a-Sb0.18S0.82 / a learned potential / ρ: 2.968 g cm⁻³ / atomic density: 37.080 atoms/nm³
amorphous hafnium aluminum oxynitride (Al/(Hf+Al) = 0.49, N/(N+O) = 0.12) / r2SCAN+rVV10 (remark: a learned potential made the glass) / ρ: 7.14 g cm⁻³
amorphous zirconium lanthanum oxynitride (La/(Zr+La) = 0.32, N/(N+O) = 0.29) / r2SCAN+rVV10 (remark: a learned potential made the glass) / ρ: 5.710 g cm⁻³ / tensile modulus: 114.950 GPa / mean coordination of the cations: 6.074 / avg. bond length: 2.266 Å / formation energy: -3.060 eV atom⁻¹
a-Ga0.47In0.29Sn0.24Ox / r2SCAN+rVV10 (remark: a learned potential made the glass) / ρ: 6.18 g cm⁻³
amorphous Co71P20B9 / DFT-r2SCAN (remark: a learned potential made the glass) / ρ: 7.82 g cm⁻³
amorphous Fe0.68Nb0.09B0.23 alloy / DFT-r2SCAN (remark: a learned potential made the glass) / ρ: 7.41 g cm⁻³
a-Si0.76Mg0.24O1.76 / r2SCAN+rVV10 (remark: a learned potential made the glass) / ρ: 2.381 g cm⁻³ / tensile modulus: 74.308 GPa / mean coordination of the cations: 4.077 / avg. bond length: 1.720 Å / formation energy: -2.957 eV atom⁻¹
a-La0.45Al0.39Hf0.16O1.58 / r2SCAN+rVV10 (remark: a learned potential made the glass) / ρ: 5.80 g cm⁻³
amorphous Si89Sc11 oxynitride with 22% N / a learned potential / ρ: 2.559 g cm⁻³ / atomic density: 74.148 atoms/nm³ / average cation CN: 4.127
a-Ge0.44Te0.28Se0.28 / r2SCAN+rVV10 (remark: a learned potential made the glass) / ρ: 5.124 g cm⁻³ / tensile modulus: 29.284 GPa / average coordination number: 2.867 / avg. bond length: 2.593 Å / formation energy: -0.046 eV atom⁻¹
a-Ge0.1Si0.17Se0.73 / a learned potential / ρ: 3.431 g cm⁻³ / atomic density: 29.651 atoms/nm³ / average coordination number: 2.544
amorphous silicon zirconium oxynitride (Zr/(Si+Zr) = 0.06, N/(N+O) = 0.93) / r2SCAN+rVV10 (remark: a learned potential made the glass) / ρ: 3.24 g cm⁻³
amorphous silicon titanium oxynitride (Ti/(Si+Ti) = 0.05, N/(N+O) = 0.3) / a learned potential / ρ: 2.586 g cm⁻³ / atomic density: 76.369 atoms/nm³ / average cation CN: 4.019
a-Ga0.08Ge0.08S0.84 / a learned potential / ρ: 2.344 g cm⁻³ / atomic density: 36.845 atoms/nm³ / average coordination number: 2.340
amorphous In67Zr17Al16 oxide / r2SCAN+rVV10 (remark: a learned potential made the glass) / ρ: 6.069 g cm⁻³ / tensile modulus: 113.981 GPa / mean coordination of the cations: 5.554 / avg. bond length: 2.108 Å / formation energy: -2.338 eV atom⁻¹
a-Ta0.73Y0.27O2.23 / r2SCAN+rVV10 (remark: a learned potential made the glass) / ρ: 7.192 g cm⁻³ / tensile modulus: 92.937 GPa / mean coordination of the cations: 6.016 / avg. bond length: 2.078 Å / formation energy: -3.250 eV atom⁻¹
a-Ta0.8Nb0.2O2.5 / r2SCAN+rVV10 (remark: a learned potential made the glass) / ρ: 6.787 g cm⁻³ / tensile modulus: 95.672 GPa / mean coordination of the cations: 5.637 / avg. bond length: 1.952 Å / formation energy: -2.992 eV atom⁻¹
a-Hf0.57Ba0.43O1.57 / r2SCAN+rVV10 (remark: a learned potential made the glass) / ρ: 7.23 g cm⁻³
a-Si0.58Sc0.19Y0.17Ti0.06O1.82 / a learned potential / ρ: 3.067 g cm⁻³ / atomic density: 72.403 atoms/nm³ / average cation CN: 4.787
amorphous Co0.68W0.13P0.19 alloy / DFT-r2SCAN (remark: a learned potential made the glass) / ρ: 10.1 g cm⁻³
amorphous Ge27Sb18Te55 / r2SCAN+rVV10 (remark: a learned potential made the glass) / ρ: 5.62 g cm⁻³
amorphous Co0.69Zr0.07B0.24 alloy / DFT-r2SCAN (remark: a learned potential made the glass) / ρ: 8.06 g cm⁻³
amorphous silicon barium oxynitride (Ba/(Si+Ba) = 0.14, N/(N+O) = 0.57) / r2SCAN+rVV10 (remark: a learned potential made the glass) / ρ: 3.282 g cm⁻³ / tensile modulus: 128.782 GPa / mean coordination of the cations: 4.543 / avg. bond length: 2.016 Å / formation energy: -1.884 eV atom⁻¹
amorphous Si66La29Sr5 oxide / r2SCAN+rVV10 (remark: a learned potential made the glass) / ρ: 3.847 g cm⁻³ / tensile modulus: 73.167 GPa / mean coordination of the cations: 5.029 / avg. bond length: 2.052 Å / formation energy: -3.247 eV atom⁻¹